Computed values

Task: estimate the r2SCAN+rVV10 result for orthorhombic ordered BaTe0.75Se0.25 (space group Pmmm, No. 47).
Answer: average on-site force constant of Ba 61 N/m, average on-site force constant of Te 60 N/m and average on-site force constant of Se 44 N/m

Q: What does DFT (r2SCAN) give for cubic ZnCr5Se8 (space group F-43m, No. 216)?
A: The average on-site force constant of Zn is 84 N/m, the average on-site force constant of Cr is 146 N/m and the average on-site force constant of Se is 124 N/m.

Q: What does DFT (r2SCAN) give for hexagonal CaZn2 (space group P63/mmc, No. 194)?
A: The average on-site force constant of Ca is 69 N/m and the average on-site force constant of Zn is 52 N/m.

Q: What does r2SCAN+rVV10 give for CuPt-type In0.5Ga0.5As?
A: The average on-site force constant of In is 153 N/m, the average on-site force constant of Ga is 133 N/m and the average on-site force constant of As is 163 N/m.

Q: What does DFT (r2SCAN) give for monoclinic Y3ScS6 (space group P21/m, No. 11)?
A: The average on-site force constant of Y is 131 N/m, the average on-site force constant of Sc is 125 N/m and the average on-site force constant of S is 112 N/m.

Task: estimate the r2SCAN+rVV10 result for hexagonal Te2Se (space group P63mc, No. 186).
Answer: average on-site force constant of Te 81 N/m and average on-site force constant of Se 55 N/m

Task: estimate the DFT (r2SCAN) result for cubic CdIn2S4 (space group Fd-3m, No. 227).
Answer: average on-site force constant of Cd 86 N/m, average on-site force constant of In 122 N/m and average on-site force constant of S 121 N/m

Q: What does DFT (r2SCAN) give for kalsilite KAlSiO4 (space group P31c, No. 159)?
A: The average on-site force constant of K is 35 N/m, the average on-site force constant of Al is 486 N/m, the average on-site force constant of Si is 777 N/m and the average on-site force constant of O is 342 N/m.